Calculated properties

r²SCAN + spin-orbit coupling gives free holes in monoclinic barium hexafluorozirconate (BaZrF<sub>6</sub>) in P2<sub>1</sub>/c (remark: The holes are so heavy that they may hop rather than move in bands, which the calculation assumes) a Seebeck coefficient α for a doping density of 1e+18/cm³ at 900 K of 870 uV/K, a Seebeck coefficient α for a doping density of 1e+19/cm³ at 900 K of 672 uV/K, a Seebeck coefficient α for a doping density of 1e+20/cm³ at 900 K of 473 uV/K and a Seebeck coefficient α for a doping density of 1e+21/cm³ at 900 K of 275 uV/K.

r²SCAN + spin-orbit coupling gives electrons in hilgardite-1A (Ca2B5O9Cl·H2O) in P1 a Seebeck coefficient α for a doping density of 1e+18/cm³ at 900 K of -571 uV/K, a Seebeck coefficient α for a doping density of 1e+19/cm³ at 900 K of -374 uV/K, a Seebeck coefficient α for a doping density of 1e+20/cm³ at 900 K of -187 uV/K and a Seebeck coefficient α for a doping density of 1e+21/cm³ at 900 K of -56 uV/K.

r²SCAN + spin-orbit coupling predicts that electrons in BaAuTeF in P4/nmm (remark: The undoped crystal's own electrons and holes change the coefficient by 10 μV/K or more up to 10¹⁸ per cm³ at 900 K, and the second set's often at heavier doping and lower temperature too. Those values hang on the gap, and on giving electrons and holes the same relaxation time. r2SCAN usually makes a gap too narrow. HSE06 gives these bands a gap of 1.33 eV) has a Seebeck coefficient α for a doping density of 1e+18/cm³ at 900 K of -427 uV/K, a Seebeck coefficient α for a doping density of 1e+19/cm³ at 900 K of -371 uV/K, a Seebeck coefficient α for a doping density of 1e+20/cm³ at 900 K of -182 uV/K and a Seebeck coefficient α for a doping density of 1e+21/cm³ at 900 K of -62 uV/K.

HSE06 + spin-orbit coupling gives free holes in monoclinic LiY<sub>3</sub>Si<sub>2</sub>O<sub>8</sub>F<sub>2</sub> in C2/c (remark: The holes are so heavy that they may hop rather than move in bands, which the calculation assumes) a Seebeck coefficient α for a doping density of 1e+18/cm³ at 900 K of 815 uV/K, a Seebeck coefficient α for a doping density of 1e+19/cm³ at 900 K of 617 uV/K, a Seebeck coefficient α for a doping density of 1e+20/cm³ at 900 K of 419 uV/K and a Seebeck coefficient α for a doping density of 1e+21/cm³ at 900 K of 222 uV/K.

HSE06 + spin-orbit coupling predicts that free holes in triclinic ZnInGaTe<sub>2</sub>Se<sub>2</sub> in P1 has a Seebeck coefficient α for a doping density of 1e+18/cm³ at 900 K of 662 uV/K, a Seebeck coefficient α for a doping density of 1e+19/cm³ at 900 K of 465 uV/K, a Seebeck coefficient α for a doping density of 1e+20/cm³ at 900 K of 277 uV/K and a Seebeck coefficient α for a doping density of 1e+21/cm³ at 900 K of 123 uV/K.

r²SCAN + spin-orbit coupling gives free holes in cubic BiIrS in P2<sub>1</sub>3 (remark: The undoped crystal's own electrons and holes change the coefficient by 10 μV/K or more up to 10¹⁹ per cm³ at 900 K, and the second set's often at heavier doping and lower temperature too. Those values hang on the gap, and on giving electrons and holes the same relaxation time. r2SCAN usually makes a gap too narrow. HSE06 gives these bands a gap of 1.20 eV) a Seebeck coefficient α for a doping density of 1e+18/cm³ at 900 K of 193 uV/K, a Seebeck coefficient α for a doping density of 1e+19/cm³ at 900 K of 445 uV/K, a Seebeck coefficient α for a doping density of 1e+20/cm³ at 900 K of 294 uV/K and a Seebeck coefficient α for a doping density of 1e+21/cm³ at 900 K of 116 uV/K.

r²SCAN + spin-orbit coupling predicts that free carriers (electrons) in cubic La<sub>4</sub>Ge<sub>3</sub> in I-43d (remark: The undoped crystal's own electrons and holes change the coefficient by 10 μV/K or more up to 10²⁰ per cm³ at 300 K, up to 10²⁰ at 600 K and up to 10²¹ at 900 K, and the second set's often at heavier doping and lower temperature too. Those values, of which some even have their sign reversed, hang on the overlap, and on giving electrons and holes the same relaxation time. r2SCAN can close a real gap. HSE06 gives these bands no gap) has a Seebeck coefficient α for a doping density of 1e+18/cm³ at 900 K of 40 uV/K, a Seebeck coefficient α for a doping density of 1e+19/cm³ at 900 K of 37 uV/K, a Seebeck coefficient α for a doping density of 1e+20/cm³ at 900 K of -5 uV/K and a Seebeck coefficient α for a doping density of 1e+21/cm³ at 900 K of -136 uV/K.

r²SCAN + spin-orbit coupling gives holes in CaTa2O6 in C2/m a Seebeck coefficient α for a doping density of 1e+18/cm³ at 900 K of 840 uV/K, a Seebeck coefficient α for a doping density of 1e+19/cm³ at 900 K of 641 uV/K, a Seebeck coefficient α for a doping density of 1e+20/cm³ at 900 K of 444 uV/K and a Seebeck coefficient α for a doping density of 1e+21/cm³ at 900 K of 252 uV/K.

HSE06 + spin-orbit coupling predicts that free carriers (electrons) in triclinic zinc hexafluoroarsenate (Zn(AsF<sub>6</sub>)<sub>2</sub>) in P-1 has a Seebeck coefficient α for a doping density of 1e+18/cm³ at 900 K of -601 uV/K, a Seebeck coefficient α for a doping density of 1e+19/cm³ at 900 K of -404 uV/K, a Seebeck coefficient α for a doping density of 1e+20/cm³ at 900 K of -214 uV/K and a Seebeck coefficient α for a doping density of 1e+21/cm³ at 900 K of -66 uV/K.

r²SCAN + spin-orbit coupling predicts that holes in CdIn2S4 in Fd-3m has a Seebeck coefficient α for a doping density of 1e+18/cm³ at 900 K of 836 uV/K, a Seebeck coefficient α for a doping density of 1e+19/cm³ at 900 K of 638 uV/K, a Seebeck coefficient α for a doping density of 1e+20/cm³ at 900 K of 440 uV/K and a Seebeck coefficient α for a doping density of 1e+21/cm³ at 900 K of 243 uV/K.

r²SCAN + spin-orbit coupling gives free carriers (electrons) in tetragonal Sc<sub>2</sub>TiRh<sub>5</sub>B<sub>2</sub> in P4/mbm (remark: The undoped crystal's own electrons and holes change the coefficient by 10 μV/K or more up to 10²¹ per cm³ at 300 K, up to 10²¹ at 600 K and up to 10²¹ at 900 K, and the second set's often at heavier doping and lower temperature too. Those values hang on the overlap, and on giving electrons and holes the same relaxation time. r2SCAN can close a real gap) a Seebeck coefficient α for a doping density of 1e+18/cm³ at 900 K of -11 uV/K, a Seebeck coefficient α for a doping density of 1e+19/cm³ at 900 K of -11 uV/K, a Seebeck coefficient α for a doping density of 1e+20/cm³ at 900 K of -12 uV/K and a Seebeck coefficient α for a doping density of 1e+21/cm³ at 900 K of -12 uV/K.

HSE06 + spin-orbit coupling gives free carriers (electrons) in tetragonal Al<sub>2</sub>MoO<sub>6</sub> in P4<sub>2</sub>/mnm a Seebeck coefficient α for a doping density of 1e+18/cm³ at 900 K of -668 uV/K, a Seebeck coefficient α for a doping density of 1e+19/cm³ at 900 K of -470 uV/K, a Seebeck coefficient α for a doping density of 1e+20/cm³ at 900 K of -276 uV/K and a Seebeck coefficient α for a doping density of 1e+21/cm³ at 900 K of -112 uV/K.

HSE06 + spin-orbit coupling predicts that holes in In7AlP8 in F-43m has a Seebeck coefficient α for a doping density of 1e+18/cm³ at 900 K of 688 uV/K, a Seebeck coefficient α for a doping density of 1e+19/cm³ at 900 K of 490 uV/K, a Seebeck coefficient α for a doping density of 1e+20/cm³ at 900 K of 296 uV/K and a Seebeck coefficient α for a doping density of 1e+21/cm³ at 900 K of 119 uV/K.

r²SCAN + spin-orbit coupling gives free carriers (electrons) in tetragonal NdSeF in P4/nmm a Seebeck coefficient α for a doping density of 1e+18/cm³ at 900 K of -532 uV/K, a Seebeck coefficient α for a doping density of 1e+19/cm³ at 900 K of -337 uV/K and a Seebeck coefficient α for a doping density of 1e+20/cm³ at 900 K of -155 uV/K.

HSE06 + spin-orbit coupling gives free carriers (electrons) in monoclinic Sr<sub>2</sub>SnBiP in P2<sub>1</sub>/m a Seebeck coefficient α for a doping density of 1e+18/cm³ at 900 K of -236 uV/K, a Seebeck coefficient α for a doping density of 1e+19/cm³ at 900 K of -249 uV/K and a Seebeck coefficient α for a doping density of 1e+20/cm³ at 900 K of -128 uV/K.

r²SCAN + spin-orbit coupling gives holes in Ga2TiO5 in Cmcm a Seebeck coefficient α for a doping density of 1e+18/cm³ at 900 K of 804 uV/K, a Seebeck coefficient α for a doping density of 1e+19/cm³ at 900 K of 606 uV/K, a Seebeck coefficient α for a doping density of 1e+20/cm³ at 900 K of 409 uV/K and a Seebeck coefficient α for a doping density of 1e+21/cm³ at 900 K of 219 uV/K.

HSE06 + spin-orbit coupling gives free holes in tetragonal Ba<sub>2</sub>AuInO<sub>4</sub> in P4/mmm a Seebeck coefficient α for a doping density of 1e+18/cm³ at 900 K of 677 uV/K, a Seebeck coefficient α for a doping density of 1e+19/cm³ at 900 K of 480 uV/K, a Seebeck coefficient α for a doping density of 1e+20/cm³ at 900 K of 290 uV/K and a Seebeck coefficient α for a doping density of 1e+21/cm³ at 900 K of 155 uV/K.

r²SCAN + spin-orbit coupling gives free carriers (electrons) in monoclinic Cd<sub>2</sub>Ge<sub>2</sub>As<sub>3</sub>P in C2 (remark: The undoped crystal's own electrons and holes change the coefficient by 10 μV/K or more up to 10¹⁸ per cm³ at 900 K, and the second set's often at heavier doping and lower temperature too. Those values hang on the gap, and on giving electrons and holes the same relaxation time. r2SCAN usually makes a gap too narrow. HSE06 gives these bands a gap of 0.83 eV) a Seebeck coefficient α for a doping density of 1e+18/cm³ at 900 K of -220 uV/K and a Seebeck coefficient α for a doping density of 1e+19/cm³ at 900 K of -128 uV/K.

HSE06 + spin-orbit coupling predicts that free carriers (electrons) in monoclinic Zn<sub>2</sub>InO<sub>2</sub>(PO<sub>4</sub>) in C2/c has a Seebeck coefficient α for a doping density of 1e+18/cm³ at 900 K of -504 uV/K, a Seebeck coefficient α for a doping density of 1e+19/cm³ at 900 K of -308 uV/K and a Seebeck coefficient α for a doping density of 1e+20/cm³ at 900 K of -132 uV/K.

r²SCAN + spin-orbit coupling predicts that holes in YMgAl in P-62m (remark: The undoped crystal's own electrons and holes change the coefficient by 10 μV/K or more up to 10²¹ per cm³ at 300 K, up to 10²¹ at 600 K and up to 10²¹ at 900 K, and the second set's often at heavier doping and lower temperature too. Those values, of which some even have their sign reversed, hang on the overlap, and on giving electrons and holes the same relaxation time. r2SCAN can close a real gap. HSE06 gives these bands no gap) has a Seebeck coefficient α for a doping density of 1e+18/cm³ at 900 K of -24 uV/K, a Seebeck coefficient α for a doping density of 1e+19/cm³ at 900 K of -24 uV/K, a Seebeck coefficient α for a doping density of 1e+20/cm³ at 900 K of -20 uV/K and a Seebeck coefficient α for a doping density of 1e+21/cm³ at 900 K of 24 uV/K.

r²SCAN + spin-orbit coupling predicts that holes in Li5ReN4 in Pmmn has a Seebeck coefficient α for a doping density of 1e+18/cm³ at 900 K of 827 uV/K, a Seebeck coefficient α for a doping density of 1e+19/cm³ at 900 K of 629 uV/K, a Seebeck coefficient α for a doping density of 1e+20/cm³ at 900 K of 430 uV/K and a Seebeck coefficient α for a doping density of 1e+21/cm³ at 900 K of 235 uV/K.

r²SCAN + spin-orbit coupling predicts that electrons in cristobalite-like GeSe2 in I-42d has a Seebeck coefficient α for a doping density of 1e+18/cm³ at 900 K of -663 uV/K, a Seebeck coefficient α for a doping density of 1e+19/cm³ at 900 K of -465 uV/K, a Seebeck coefficient α for a doping density of 1e+20/cm³ at 900 K of -273 uV/K and a Seebeck coefficient α for a doping density of 1e+21/cm³ at 900 K of -128 uV/K.

r²SCAN + spin-orbit coupling gives holes in LaLuO3 in R-3c a Seebeck coefficient α for a doping density of 1e+18/cm³ at 900 K of 805 uV/K, a Seebeck coefficient α for a doping density of 1e+19/cm³ at 900 K of 606 uV/K, a Seebeck coefficient α for a doping density of 1e+20/cm³ at 900 K of 410 uV/K and a Seebeck coefficient α for a doping density of 1e+21/cm³ at 900 K of 221 uV/K.

r²SCAN + spin-orbit coupling gives free holes in orthorhombic Sr<sub>3</sub>AlSb<sub>3</sub> in Cmce (remark: The undoped crystal's own electrons and holes change the coefficient by 10 μV/K or more up to 10¹⁹ per cm³ at 900 K, and the second set's often at heavier doping and lower temperature too. Those values hang on the gap, and on giving electrons and holes the same relaxation time. r2SCAN usually makes a gap too narrow. HSE06 gives these bands a gap of 0.83 eV) a Seebeck coefficient α for a doping density of 1e+18/cm³ at 900 K of 147 uV/K, a Seebeck coefficient α for a doping density of 1e+19/cm³ at 900 K of 398 uV/K, a Seebeck coefficient α for a doping density of 1e+20/cm³ at 900 K of 228 uV/K and a Seebeck coefficient α for a doping density of 1e+21/cm³ at 900 K of 66 uV/K.